PBE predicts that NbVO₄ in Cmmm has an enthalpy of formation of -2.47 eV per atom. PBEsol gives MnNaCsF₆ in F4̄3m an enthalpy of formation of -2.61 eV per atom. MS2 predicts that Co₃VSi₈ in Cmmm (remark: doubtful: it includes the strain energy of another functional's geometry) has an enthalpy of formation of -0.12 eV per atom. r²SCAN+rVV10 gives Al2B4N5Sb in Cm (remark: doubtful: the cells may differ in a second way, such as a distortion that only some of them made, so their differences needn't come from the stated change) an enthalpy of formation of -0.58 eV per atom. SevenNet-l3i5 (machine-learned potential) gives Sn₂OF₅ in C2/m an enthalpy of formation of -2.32 eV per atom. PET-OMat-S (machine-learned potential) gives a sheet of WMoSeTe3 an enthalpy of formation of -0.28 eV per atom. LAK gives Pt3Zn3AlPb in Amm2 (remark: doubtful: it includes the strain energy of another functional's geometry) an enthalpy of formation of -0.34 eV per atom. PET-OMAD-S (machine-learned potential) predicts that Ga₄NSb₃ in Amm2 has an enthalpy of formation of 0.06 eV per atom. MACE-MPA-0 (machine-learned potential) gives ordered Sn₀.₈₇₅Si₀.₁₂₅ in P4̄3m an enthalpy of formation of 0.07 eV per atom. PET-OMat-S (machine-learned potential) gives GeSi₂C₂Sn in P3m1 (remark: doubtful: it includes the strain energy of another functional's geometry) an enthalpy of formation of 0.09 eV per atom. PBE gives V₄MgO₈ in F4̄3m an enthalpy of formation of -2.31 eV per atom. PBE+U gives Mn₄Ni₃CdO₁₂ in Im3̄ an enthalpy of formation of -1.52 eV per atom.